Simulation summary

The reaction La-O + NH3 → La-NH2 + H-O of one molecule with one La-O bond in amorphous La2Si2O7 network (typical La–O bond of 2.68 Å, with 7 O around the attacked La and 1 Si plus 3 La on the leaving O, at angles of 88°, 102° and 105° to the bond, reactant complex) was studied in r²SCAN+rVV10 (remark: a learned potential made the glass; other bonds change too), where its partial charge of the attacked lanthanum from Bader analysis equals 2.20 e, its Bader charge of the leaving oxygen equals -1.53 e, its Bader charge on the N atom of the molecule equals -1.38 e and its QTAIM charge of the transferred H atom equals 0.46 e.
Within r²SCAN+rVV10, the reaction La-O + H2 → La-H + H-O of one molecule with one La-O bond in amorphous LaAlO3 network (at one 2.22 Å bond picked for a low product, with the attacked La bonded to 6 O, and the leaving O to 3 La at angles of 118° and 127° to the bond, before the molecule comes) (remark: a learned potential made the glass) is found to have a partial charge of the attacked lanthanum from Bader analysis of 2.17 e and a Bader charge of the leaving oxygen of -1.34 e.